Computed values

r2SCAN-D4//ωB97X-D3(BJ) gives the gas-phase ion-pair formation e⁻ + SnMe3Ph → SnMe2Ph⁺ + CH3⁻ + e⁻ (remark: not checked against measurements) a thermodynamic threshold (T = 0 K) of 8.95 eV.
B2GP-PLYP-D3(BJ)//ωB97X-D3(BJ) gives the gas-phase ion-pair formation e⁻ + Ru(C6H6)(cod) → Ru(cod)⁻ + C6H6⁺ + e⁻ (cod: 1,5-cyclooctadiene) (remark: not checked against measurements) a thermodynamic threshold (T = 0 K) of 11.87 eV.
r2SCAN-D4//ωB97X-D3(BJ) predicts that the gas-phase dissociative ionization e⁻ + BMe2(NHtBu) → BMe2⁺ + NHtBu + 2 e⁻ (remark: not checked against measurements) has a thermodynamic threshold (T = 0 K) of 11.24 eV.
PBE0-D3(BJ)//ωB97X-D3(BJ) predicts that the ionizing collision of an electron with a free Ti(O)H molecule producing TiO + H⁺ + 2e (remark: not checked against measurements) has a thermodynamic threshold (T = 0 K) of 16.02 eV.
PBE0-D3(BJ)//ωB97X-D3(BJ) gives the gas-phase dissociative ionization e⁻ + nPr → C2H5⁺ + CH2 + 2 e⁻ (parent molecule: propyl radical) (remark: not checked against measurements) a thermodynamic threshold (T = 0 K) of 12.31 eV.
B2GP-PLYP-D3(BJ)//ωB97X-D3(BJ) gives the gas-phase dissociative ionization e⁻ + ZnH(SH) → ZnH + SH⁺ + 2 e⁻ (remark: not checked against measurements) a thermodynamic threshold (T = 0 K) of 13.91 eV.
PBE0-D3(BJ)//ωB97X-D3(BJ) predicts that gas-phase negative ion formation via e⁻ + CoHF2 → CoHF + F⁻ (remark: not checked against measurements) has a thermodynamic threshold (T = 0 K) of 0.35 eV.
ωB97M-V//ωB97X-D3(BJ) predicts that the gas-phase dissociative ionization e⁻ + AlMe(NH2)2 → AlMe(NH2) + NH2⁺ + 2 e⁻ (remark: not checked against measurements) has a thermodynamic threshold (T = 0 K) of 15.81 eV.
PBE0-D3(BJ)//ωB97X-D3(BJ) gives the gas-phase ion-pair formation e⁻ + Ti(NMe2)(OH)3 → Ti(OH)3⁺ + NMe2⁻ + e⁻ (remark: not checked against measurements) a thermodynamic threshold (T = 0 K) of 9.87 eV.
PBE0-D3(BJ)//ωB97X-D3(BJ) gives the gas-phase dissociative ionization e⁻ + Ge(vinyl)2 → Ge(vinyl) + C2H3⁺ + 2 e⁻ (remark: not checked against measurements) a thermodynamic threshold (T = 0 K) of 11.85 eV.
ωB97M-V//ωB97X-D3(BJ) predicts that the gas-phase dissociative electron attachment e⁻ + RuO3F2 → RuO3F + F⁻ (remark: not checked against measurements; the double hybrid and the other functionals disagree; spin-contaminated) has a thermodynamic threshold (T = 0 K) of -1.70 eV.
r2SCAN-D4//ωB97X-D3(BJ) predicts that the gas-phase dissociative ionization e⁻ + Co(O)H2 → Co(O)H + H⁺ + 2 e⁻ (remark: not checked against measurements; the double hybrid and the other functionals disagree; a species has a lower, rearranged form; the neutral has a lower form) has a thermodynamic threshold (T = 0 K) of 15.44 eV.
PBE0-D3(BJ)//ωB97X-D3(BJ) gives gas-phase Mo(CO)2⁺ production via e⁻ + Mo(CO)2(N2) → Mo(CO)2⁺ + N2 + 2e⁻ (remark: not checked against measurements) a thermodynamic threshold (T = 0 K) of 8.46 eV.
B2GP-PLYP-D3(BJ)//ωB97X-D3(BJ) predicts that the gas-phase dissociative ionization e⁻ + Zr(NH2)(NMe2)2 → Zr(NMe2)2 + NH2⁺ + 2 e⁻ (remark: not checked against measurements; a ground state's spin is unsure) has a thermodynamic threshold (T = 0 K) of 15.58 eV.
B2GP-PLYP-D3(BJ)//ωB97X-D3(BJ) predicts that the gas-phase dissociative ionization e⁻ + SnCl3(dmae) → SnCl3⁺ + dmae + 2 e⁻ (dmae: 2-dimethylaminoethoxo) (remark: not checked against measurements) has a thermodynamic threshold (T = 0 K) of 12.57 eV.
ωB97M-V//ωB97X-D3(BJ) predicts that the gas-phase ion-pair formation e⁻ + ReO2Me → Re(O)Me⁺ + O⁻ + e⁻ (remark: not checked against measurements; a ground state's spin is unsure) has a thermodynamic threshold (T = 0 K) of 13.65 eV.
CCSD(T)//ωB97X-D3(BJ) predicts that the gas-phase dissociative electron attachment e⁻ + AcOEt → CH3CH2OCO⁻ + CH3 (parent molecule: ethyl acetate) (remark: not checked against measurements) has a thermodynamic threshold (T = 0 K) of 2.63 eV.
B2GP-PLYP-D3(BJ)//ωB97X-D3(BJ) predicts that the gas-phase dissociative electron attachment e⁻ + InF2I → InF2 + I⁻ (remark: not checked against measurements) has a thermodynamic threshold (T = 0 K) of -0.29 eV.
CCSD(T)//ωB97X-D3(BJ) gives the gas-phase dissociative ionization e⁻ + WH2 → WH + H⁺ + 2 e⁻ (remark: not checked against measurements) a thermodynamic threshold (T = 0 K) of 16.42 eV.
PBE0-D3(BJ)//ωB97X-D3(BJ) predicts that the gas-phase dissociative electron attachment e⁻ + Rh(Me-amd)(CO)2 → Rh(Me-amd)(CO)⁻ + CO (Me-amd: N,N'-dimethylacetamidinato) (remark: not checked against measurements) has a thermodynamic threshold (T = 0 K) of 1.19 eV.
CCSD(T)//ωB97X-D3(BJ) gives the Br⁻ + CBr2I⁺ ion-pair channel of gas-phase CBr3I under electron impact (remark: not checked against measurements) a thermodynamic threshold (T = 0 K) of 6.65 eV.
r2SCAN-D4//ωB97X-D3(BJ) gives the SiH2⁺ + Cl + 2e⁻ channel in electron ionization of gaseous SiH2Cl (remark: not checked against measurements) a thermodynamic threshold (T = 0 K) of 12.91 eV.
ωB97M-V//ωB97X-D3(BJ) predicts that the gas-phase dissociative electron attachment e⁻ + Hguan → (CH3)2NC(NH)NCH(CH3)2⁻ + iPr (parent molecule: N,N'-diisopropyl-N'',N''-dimethylguanidine) (remark: not checked against measurements) has a thermodynamic threshold (T = 0 K) of 1.24 eV.
ωB97M-V//ωB97X-D3(BJ) gives the ionizing collision of an electron with a free RuCl(CO)4 molecule producing Ru(CO)4 + Cl⁺ + 2e (remark: not checked against measurements) a thermodynamic threshold (T = 0 K) of 15.93 eV.
r2SCAN-D4//ωB97X-D3(BJ) gives the NiCl(PH3)⁺ + Cl + 2e⁻ channel in electron ionization of gaseous NiCl2(PH3) (remark: not checked against measurements; an electronic state is unsure) a thermodynamic threshold (T = 0 K) of 11.28 eV.
PBE0-D3(BJ)//ωB97X-D3(BJ) gives the gas-phase dissociative ionization e⁻ + GeCl4(PMe3) → GeCl3(PMe3) + Cl⁺ + 2 e⁻ (remark: not checked against measurements) a thermodynamic threshold (T = 0 K) of 16.13 eV.
r2SCAN-D4//ωB97X-D3(BJ) predicts that the gas-phase dissociative electron attachment e⁻ + BMe2(OAc) → BMe2 + OAc⁻ (remark: not checked against measurements) has a thermodynamic threshold (T = 0 K) of 2.36 eV.
ωB97M-V//ωB97X-D3(BJ) gives the gas-phase ion-pair formation e⁻ + Mo(O)MeCl → Mo(O)Me⁺ + Cl⁻ + e⁻ (remark: not checked against measurements) a thermodynamic threshold (T = 0 K) of 8.60 eV.
B2GP-PLYP-D3(BJ)//ωB97X-D3(BJ) predicts that the gas-phase dissociative electron attachment e⁻ + MoOI2 → MoOI + I⁻ (remark: not checked against measurements) has a thermodynamic threshold (T = 0 K) of 0.39 eV.
ωB97M-V//ωB97X-D3(BJ) gives the gas-phase ion-pair formation e⁻ + SnMeCl3 → SnMeCl2⁺ + Cl⁻ + e⁻ (remark: not checked against measurements) a thermodynamic threshold (T = 0 K) of 7.99 eV.
ωB97M-V//ωB97X-D3(BJ) predicts that the gas-phase dissociative ionization e⁻ + SiMe3(StBu) → SiMe2(StBu) + CH3⁺ + 2 e⁻ (remark: not checked against measurements) has a thermodynamic threshold (T = 0 K) of 13.63 eV.
r2SCAN-D4//ωB97X-D3(BJ) predicts that dissociative electron ionisation of isolated YCl3(C2H4) (products: YCl3, C2H4⁺, 2 e⁻) (remark: not checked against measurements) has a thermodynamic threshold (T = 0 K) of 10.98 eV.